| Crystal | Symmetry | System | Method | Remark | Result |
|---|---|---|---|---|---|
| Sr2Mg2SiGe | P4mm | neutral Mg-on-Ge antisite, 24-atom cell, from the pure elements | DFT-PBEsol | - | formation energy 2.46 eV |
| Ba3O9Sn2Ta | P2/m | neutral oxygen vacancy (site 4 of 4), 30-atom simulation cell | DFT-PBEsol | - | density of states within about 0.4 eV of the Fermi level 0.009 states/eV per atom |
| Hf2MoSi2 | P4/mbm | - | DFT-PBEsol | - | formation energy -0.83 eV/atom |
| Au4BaIn6 | P-6m2 | - | DFT-r2SCAN | doubtful | density of states within about 0.4 eV of the Fermi level 0.365 states/eV per atom |
| AsSc2 | P-62m | (10-10) face, 6.3 Å thick film | DFT (LDA) | - | density of states within about 0.2 eV of the Fermi level 1.226 states/eV per atom |
| ScAlGe | C2/m | - | DFT-r2SCAN | - | volume 18.0 Å³/atom |
| Ba3Cu2Mg2Sb4 | P-3m1 | neutral barium vacancy (9-fold site), 44-atom cell, μ_i = μ_i(pure element) | DFT-PBEsol | - | formation energy 4.01 eV |
| Hf2Pd9Zr | P4/mmm | neutral zirconium-on-hafnium antisite defect, 24-atom cell, μ_i = μ_i(pure element) | optB88-vdW | doubtful: it includes the strain energy of another functional's geometry | formation energy 0.28 eV |
| Nb4S5Se3 | Cm | - | rVV10 | - | density of states within about 0.4 eV of the Fermi level 0.565 states/eV per atom; energy of mixing from NbSe2 and NbS2 in the P-3m1 structure -0.134 meV/atom |
| MoSeTe | Pnnm | 2D sheet, 1-layer slab | DFT (LDA) | - | ionization potential 5.36 eV |
| Mg3S2Se | Immm | (0 1 0) face, 7.9 Å thick film | HISS | - | electron affinity 2.43 eV |
| GeO2 (germanium oxide) | Cc | (0 1 0) face, 8.9 Å thick film | DFT-HSE06 | doubtful: the cells may differ in a second way, such as a distortion that only some of them made, so their differences needn't come from the stated change | ionization potential 9.52 eV |
| Co5GaB2 | Immm | - | DFT-HSE06 | doubtful: it relaxed to a cell whose proportions differ from the given one's by over 8% | calculated band gap 0.00 eV |
| Al3Ga3N4P2 | P-4m2 | carbon incorporated on the phosphorus sublattice, 1 out of 8 | r2SCAN+D3(BJ)-ATM | - | substitution energy 0.64 eV |
| wurtzite silicon carbide | - | sulfur incorporated on the carbon sublattice, 1 out of 18 | optB88-vdW | - | reflectance at 589 nm 11.28 %; refractive index at 589 nm 2.000; extinction coefficient at 589 nm 0.129; extinction coefficient at 193 nm 2.318 |
| CoCr2Ni5 | I4/mmm | - | DFT-PBEsol | doubtful | formation energy 0.01 eV/atom |